Calculated properties

* orthorhombic Hf₃Co₄Ge₂Si₂ in No. 71: HSE06 theoretical band gap 0.00 eV
* monoclinic Y2O3 in C2/m: HSE06 theoretical band gap 5.62 eV [experimental value: Y2O3 (Ia-3): band gap = 5.5 eV]
* orthorhombic Zr₂Ni₂In in No. 65, (110) face, 7.5 Å thick film: LDA theoretical band gap 0.00 eV
* NaLiMn3Te4 in Cm: SCAN theoretical band gap 0.36 eV